Computed values

When the second transition state in the aqueous cleavage of the Al-N bond of Al(OH)2(H2O)-NHAl(OH)2(H2O) (a cluster model of AlN) by H2O2 (keeping its O-O bond) (3 further explicit waters, etchant at 1 mol/L, a path on which the metal first binds the new group; at this point: Al-N breaks and H transfer) is calculated with B3LYP-D4/C-PCM, the d(Al–N) for the bond to the leaving group is 3.042 angstrom and the abs(ν_imag) is 99 cm-1. We ran B3LYP-D4/C-PCM on TS1 of aqueous Al-N oxidation by Br₂ in the AlN cluster model Al(OH)₂(H₂O)-NH₂ (3 further explicit waters, etchant at 1 mol/L, multistep oxidation; at this point: N-Br forms) and found that its d(Al–N) for the bond to the leaving group is 1.836 angstrom and its abs(ν_imag) is 52 cm-1. We ran B3LYP-D4/C-PCM on the first transition state of Al-N bond breaking in the wet etching of AlN by aqueous HF₂⁻ (cluster model Al(OH)F(H₂O)-NHAl(OH)₂(H₂O)) (3 further explicit waters, etchant at 1 mol/L, a path on which the metal first binds the new group; at this point: Al-F forms and H transfer) and found that its d(Al–N) for the bond to the leaving group is 1.918 angstrom, its abs(ν_imag) is 73 cm-1, its incipient Al–F bond length is 2.605 angstrom and its angle θ between the incipient bond and the bond to the leaving group (LG) is 77 deg.